At the rev-vdW-DF2 level, the reaction Ni(EtCp)2* → Ni(cyclo[C(CHCH3)CHCHCHCH])(EtCp)* + H* on Al-terminated NiAl(100) (remark: this method puts whole depositions too far uphill; a bond is so stretched that an adsorbate may be little more than its pieces) shows a ΔrE for separately adsorbed species of -3.11 eV.
According to CCSD(T)//ωB97X-D3(BJ), the gas-phase ligand exchange AlH(CH3CH(CH3)O)(CH3) + BH3 → AlH2(CH3CH(CH3)O) + BH2CH3 (remark: not checked against measurements) has a ΔrH(298 K) of -6.1 kJ mol⁻¹.
According to LDA, wurtzite ZnS doped with 4.17% Mg on the cation sites (unstressed single-domain crystal, disorder represented by a single Zn46Mg2S48 quasirandom cell) (remark: not checked against measurements) has a 33 component of the piezoelectric stress tensor e of 0.22 C/m², a 31 component of the piezoelectric stress tensor e of -0.18 C/m², a 15 component of the piezoelectric stress tensor e of -0.12 C/m² and a piezoelectric stress constant e31,f of a clamped thin film of -0.24 C/m².
According to HSE06+D3(BJ)//r2SCAN+rVV10, an adsorbed Mg6 cluster on an α-cristobalite SiO2(101) slab with areal densities of 2.4 nm⁻² for OSi(CH3)3 and 2.4 nm⁻² for OH (lowest-energy structure found, unreacted with the surface) (remark: the same calculation in r2SCAN+rVV10 missed its lab check; may include a change of the surface itself; an atom lies within the surface; rests on an intact structure that is metastable against reacting with the surface) has a cluster binding energy per atom with respect to atoms in vacuum (> 0 if bound) of 0.58 eV.
According to r2SCAN, the 20 non-hydroxyl O atoms (those within 4 Å of the defect) at an O vacancy holding two H (charge +2; as one H on metal and a hydroxyl; the missing O was bonded to 4 In; nearest metals In at 2.1 Å, In at 2.3 Å, In at 2.3 Å, In at 2.7 Å and Zn at 3.7 Å) in amorphous In-Zn-O with In:Zn = 2:1 (remark: not checked against measurements; a learned potential made the glass; without the cell's charged background, about 0.2 eV higher per unit of positive charge) has a site-averaged initial-state O 1s CLBE shift relative to the same sites without the defect of 0.12 eV.
At the HSE06 on r2SCAN geometries level, a Ga atom (bonded to 5 O; 3.24 Å from the defect) at an O vacancy (charge +2; the missing O was bonded to 3 Ga; nearest metals Ga at 1.8 Å, Ga at 2.5 Å, Ga at 2.5 Å, Ga at 2.5 Å and Ga at 3.1 Å) in amorphous Ga2O3 (a-Ga2O3) (remark: such values missed their lab check; a learned potential made the glass; includes a lasting rearrangement of the glass; the sign means little, as η is near 1) shows a C_Q(⁷¹Ga) of 16.2 MHz.
According to r2SCAN, Ta dopant on the Si sublattice at the C core of the 90° Shockley partial on the basal plane in C1 Si1 (No. 186) (4H polytype, Burgers vector 1/3⟨1-100⟩, line along ⟨11-20⟩, glide plane (0001), core structure: glide set, with the single-period reconstruction, one defect per 12.3 Å of line) (remark: this method missed its lab check in Si) has a binding energy to the dislocation (positive = attractive) at a Fermi level 0.51 eV above the VBM of 1.34 eV and a binding energy to the dislocation (positive = attractive) at a Fermi level 2.07 eV above the VBM of 3.14 eV.
At the HSE06 level, Sc on Al's site next to interstitial N in wurtzite AlN (P63mc) (charge +2, spin 1/2, about Cs symmetry, nucleus: Al with 4 N at 1.85 to 1.95 Å, 4.49 Å from the atom with the most spin, mean of 2 alike) (remark: the isotropic part lacks core polarization) shows an isotropic component of the aluminum-27 hyperfine interaction of 2.42 MHz and a ²⁷Al dipolar hyperfine coupling b (A∥ = a_iso + 2b) of 0.51 MHz.
At the r2SCAN on r2SCAN+rVV10 geometries level, the reaction Ge-O + HCl → Ge-Cl + H-O of one molecule with one Ge-O bond in non-crystalline GeO2 (site-averaged over 3 representative bonds) (remark: the same calculation in r2SCAN+rVV10 missed its lab check on reaction energies; a learned potential made the glass; at some sites the attacked bond doesn't fully break) shows a ΔrE relative to the infinitely separated molecule and glass, negative if exoergic of 0.67 eV.
According to transition-state theory with Eckart tunneling on ωB97M-V//ωB97X-D3(BJ), the gas-phase abstraction Mo((CH3)3CN)2(N(CH3)2)2 + H → Mo((CH3)3CN)2(CH3NCH2)(N(CH3)2) + H2 (remark: not checked against measurements) has a log10 of the high-pressure-limit rate constant (cm³ molecule⁻¹ s⁻¹) at 100 °C of -12.7, a log10 of the high-pressure-limit rate constant (cm³ molecule⁻¹ s⁻¹) at 200 °C of -12.3, a log10 of the high-pressure-limit rate constant (cm³ molecule⁻¹ s⁻¹) at 300 °C of -12.0 and a log10 of the high-pressure-limit rate constant (cm³ molecule⁻¹ s⁻¹) at 400 °C of -11.8.
At the r2SCAN ΔSCF on r2SCAN+rVV10 geometries level, an S atom (in a molecule with no bond to the surface; bonded to H and C) of intact adsorbed PhSH on H_fcc/Ru(0001) at θ_H = 1 (surface concentration Γ = 0.99 nm⁻²) (remark: not checked against measurements; a charge-transfer final state, so the main line may lie higher) shows a core-level S 2p3/2 binding-energy shift (relative to S bonded to H and C in gaseous PhSH, after adding the adsorbate-free surface's work function) of -1.07 eV and a final-state (screening) part of the S 2p3/2 shift (relative to S bonded to H and C in gaseous PhSH, after adding the adsorbate-free surface's work function) of -1.84 eV.
According to harmonic transition-state theory on rev-vdW-DF2, the reaction AlH(CH3)2* → AlH(CH3)* + CH3* on Al/Rh-terminated RhAl(110) precovered with 5.9 Cl per nm² (1.01 nm² cell) (remark: this method missed its lab check on clean surfaces' barriers; the layer rearranges into a higher form than its reference, and a lower one may exist; no saddle, and the path may rise further) has a log10 kb (s⁻¹ per site, unit coverages) at 300 °C of 8.2 and a log10(sr) at 300 °C, with sr the reactive sticking coefficient without blocking by the layer of 0.0.
According to r2SCAN on HSE06 geometries, the zinc–platinum complex (Zn_Si–Pt_Si) in Si (charge -1, spin 1/2, about Cs symmetry, nucleus: Si with 4 Si at 2.36 Å, 5.99 Å from the atom with the most spin, mean of 2 alike) (remark: sensitive to the k-mesh; the isotropic part lacks core polarization) has an isotropic part of the ²⁹Si hyperfine tensor of -22.5 MHz and an anisotropic ²⁹Si hyperfine constant b (A∥ = a + 2b) of -2.16 MHz.
At the rev-vdW-DF2 level, the reaction TiCl4(g) + 5/2 SiH3N(CH3)2(g) → TiSi2(s) + 5/2 CH3NCH2(g) + 1/2 SiCl2(g) + 7/2 H2(g) + 3 HCl(g) (remark: this method missed its lab check, putting depositions too far uphill) shows a ΔEel for the reaction of 6.33 eV, a thermodynamic driving force as ΔG of reaction at 200 °C, each gas at 1 bar of 2.15 eV, a thermodynamic driving force as ΔG of reaction at 300 °C, each gas at 1 bar of 1.41 eV and a thermodynamic driving force as ΔG of reaction at 400 °C, each gas at 1 bar of 0.65 eV.
At the rev-vdW-DF2//r2SCAN+rVV10 level, the reaction O-H* + O-SiH(NMe2)2* → (O)2SiH(NMe2)* + HNMe2 (later ligand exchange; following O-H* + SiH(NMe2)3 → O-SiH(NMe2)2* + HNMe2; the grafted Si is bonded to one O of the surface) on hydroxylated HfO2(-111) of the monoclinic phase, with 2.3 terminal and 2.3 bridging OH groups per nm² (lateral cell size 1.31 nm²) (remark: not checked against measurements; other bonds change too) shows a reaction energy ΔE with the products at infinite separation of 0.63 eV.
According to r2SCAN+rVV10, SiH2Cl2 adsorbate on Ge(111) with a complete Ge–Cl termination layer (molecularly adsorbed at 0.80 per nm²) (remark: not checked against measurements) has an adsorption energy E_ads (negative = exothermic) of -0.24 eV.
At the PBEsol on HSE06 geometries level, the yttrium–fluorine complex (Y_Hf–F_O) in zircon-type HfSiO4 (charge -1, spin 1/2, about Cs symmetry, nucleus: Hf with 7 O at 2.10 to 2.23 Å and 1 F at 2.34 Å, 3.3 Å from the atom with the most spin) (remark: this charge is never the stable one; the isotropic part lacks core polarization) shows a Hf-177 isotropic HFCC of 14.2 MHz and an axial part (A∥ − A_iso)/2 of the ¹⁷⁷Hf hyperfine tensor of 1.35 MHz.
At the RPBE//rev-vdW-DF2 level, the reaction Ir(cod)(Cp)* → Ir(cod)* + (Cp)* on Ir(211) precovered with 7.7 O per nm² (1.82 nm² cell, cod: 1,5-cyclooctadiene) (remark: any barrier to entering the layer is left out; DFT didn't follow the whole path) shows a TS energy vs. gas-phase reactant of 1.01 eV.
At the ωB97X-D3(BJ) level, gaseous YCp2Br⁺ (doublet, cation of: bromobis(cyclopentadienyl)yttrium) shows a highest Hirshfeld spin population on one cyclopentadienyl ligand of 0.77 and a Hirshfeld atomic spin population of bromine of 0.14.
According to r2SCAN-D4/SMD//B3LYP-D4, aqueous-phase scission of the gallium–nitrogen bond in Ga(NH2)2(NH3)-NHGa(NH2)2(NH3) (a molecular model for GaN) by H3PO4 (microsolvated by 3 extra waters, 1 mol/L etchant, metal binds the entering ligand first) (remark: this method missed its lab check; the change with temperature is unreliable; the metal has fewer neighbors than in many solids, so may react far more easily than its film; the metal may hold too few waters; ωB97M-V's barriers on metals are below measured ones; forms with a further bridge, which can be much lower, were left out) has a log₁₀(k_TST/s⁻¹) per bond (80 °C, [etchant] = 1 M) of 6.6 and a log₁₀(k_TST/s⁻¹) per bond (160 °C, [etchant] = 1 M) of 7.8.
At the r2SCAN level, B-site Ni at a perfect (undissociated) screw dislocation in B1 N1 (No. 216) (b = 1/2⟨110⟩, line direction ⟨110⟩, lowest-energy core structure found, one defect per 10.2 Å of line) (remark: this method missed its lab check in Si) shows a binding energy to the dislocation (positive = attractive) at a Fermi level 1.66 eV above the VBM of 1.88 eV and a binding energy to the dislocation (positive = attractive) at a Fermi level 3.68 eV above the VBM of 2.07 eV.
At the RPBE//r2SCAN+rVV10 level, the reaction 1/2 O2(g) → O(surface) on surface formed by adsorbing 28.3 O per nm² on clean NiSi(010) (Miller indices in the Pnma cell whose shortest axis is b) (A = 1.13 nm² per surface cell) (remark: not checked against measurements; a rebuilt layer, which a real surface needn't reach; r2SCAN+rVV10's magnetism here may be an artefact; the starting surface has a lower form) shows a mean energy change of the reaction on going from zero to this coverage of -3.37 eV and a coverage-averaged reaction energy, 21.3 nm⁻² → this coverage of -3.26 eV.
At the B3LYP-D4/C-PCM level, the second transition state in the aqueous cleavage of the Si-H bond of Si-H on the dimer of a nine-atom cage cut from Si(100) and capped with H (a cluster model of silicon) by NH2O⁻ (3 further explicit waters, etchant at 1 mol/L, associative path; at this point: Si-H breaks and H transfer) shows a d(Si–H) for the bond to the leaving group of 2.640 angstrom and an imaginary frequency (absolute value) of 1167 cm⁻¹.
According to ωB97M-V/C-PCM//B3LYP-D4, the attack of F⁻(aq) that cleaves the Ti–O linkage in Ti(OSiH3)2(OH)–OSiH3 (a molecular model of titanium silicate) (microsolvated by 3 extra waters, 1 mol/L etchant, metal binds the entering ligand first) (remark: this method missed its lab check; the metal has fewer neighbors than in many solids, so may react far more easily than its film; the metal may hold too few waters; ωB97M-V's barriers on metals are below measured ones; forms with a further bridge, which can be much lower, were left out) has a largest free energy barrier at 25 °C measured from the reactants or any preceding minimum of 56.6 kJ mol⁻¹ and a log₁₀(k_TST/s⁻¹) per bond (25 °C, [etchant] = 1 M) of 2.9.